Simulation summary

OFR2 predicts that HgSnSe (P3m1, #156) has a volume of 27.1 Å³/atom.
v2-sregTM predicts that V3HfCN3 (P4/mmm, #123) (using the Ti3HfCN3 cell parameters) has a net magnetic moment of 0.43 μB/atom.